Simulation summary

DFT-LDA predicts that the (010) surface of Li2GaAlO4 [C2/m] (thickness t = 4.3 Å) has an ionization energy of 5.6 eV.

PET-OMat-S (machine-learned potential) predicts that Ca3Au3PSb2 [P-6] has a VRH shear modulus G of 18.96 GPa, an E_Hill of 51.33 GPa, an elastic constant C11 of 76.74 GPa, an elastic constant C12 of 47.99 GPa, an elastic constant C13 of 47.05 GPa and an elastic constant C33 of 89.00 GPa.

PET-OMat-S (machine-learned potential) predicts that neutral V(Ge) (site 1 of 2) in Si7C5Ge2 [P1] (28-atom cell, chemical potentials of the pure elements) has an E_f of 0.9 eV.

rev-vdW-DF2 predicts that a neutral Ge interstitial in SnGe3 [P-4m2] (32-atom cell) has a density of electronic states g(E) within roughly 0.4 eV on either side of the Fermi level of 0.256 states/eV per atom.